DFT results

YGe₂NbO₆ (Amm2, #38) / SOGGA / m_e*: 0.68 m_0
monoclinic sodium hexafluoroferrate, Hᵢ⁰ defect, 40-atom supercell / r2SCAN meta-GGA / total magnetization of the cell: 19 μB / maximum spin magnetic moment on a single atom: 4.115 μB
GeSb₄S₇ (P3̄m1, #164), Al_{Ge} defect, 1 out of 4 / r2SCAN+rVV10 / lattice parameter a: 3.900 angstrom / c-axis lattice parameter: 21.41 angstrom / mean dopant-site bond length (CN = 6): 2.476 angstrom / atomic volume change ΔΩ/Ω_0: 0.097 %
Hf₄Fe(100) (I4/m, #87), 7.7-Å-thick slab / HSE06 hybrid DFT / magnetization M: 0.16 μB per atom
La₅Ga₂(010) (Ibam, #72), 15.0-Å-thick slab / HSE12s / calculated band-gap energy: 0.00 eV
Fe₅CoPd₂Pt₂ (Pmm2, #25) / DFT (PBEsol) / magnetization M: 1.71 μB per atom
V₃Mo₂Ru(110) (P4/mmm, #123), 8.5-Å-thick slab / r2SCAN+SOC / D(E) averaged from about 0.2 eV below to about 0.2 eV above E_F: 0.861 states/eV per atom
Zr₄Pd₂Bi₅Sb (Fmm2, #42) / HSE06 hybrid DFT / calculated band-gap energy: 0.00 eV